With RPBE at r2SCAN's lattice, we obtain for O_i–Al_Y in cubic Y2O3 (Ia-3) (charge state +2, C1 symmetry) an average distance between the defect O atom and 2 neighboring O atoms of 1.477 Å and a mean separation of the defect's aluminum atom from 3 neighbouring oxygen atoms of 1.873 Å.